Simulation summary

formula; symmetry; theory; remark; E_mix (ref. AgInTe2 and AgAlTe2, both I-42d) [meV/atom]
Ag2AlInTe4; I-4; WC; doubtful: it includes the strain energy of another functional's geometry; 0.677